- wurtzite AlN in P63mc, Hf on Al's site next to Y on Al's site, charge -1, spin 1, about Cs symmetry, nucleus: Al with 4 N at 1.88 to 1.90 Å, 5.44 Å from the atom with the most spin, mean of 2 alike: r²SCAN on HSE06 geometries (remark: the isotropic part lacks core polarization) ²⁷Al isotropic hyperfine coupling constant 7.80 MHz, ²⁷Al dipolar hyperfine coupling b (A∥ = a_iso + 2b) 0.45 MHz
- alpha-Al2O3 in R-3c, La on Al's site next to Si on Al's site, charge 0, spin 1/2, about C1 symmetry, nucleus: Al with 6 O at 1.71 to 2.05 Å, 3.91 Å from the atom with the most spin: DD-PBE0 on HSE06 geometries (remark: this charge is never the stable one; the isotropic part lacks core polarization) ²⁷Al isotropic hyperfine coupling constant 47.4 MHz, ²⁷Al dipolar hyperfine coupling b (A∥ = a_iso + 2b) 2.68 MHz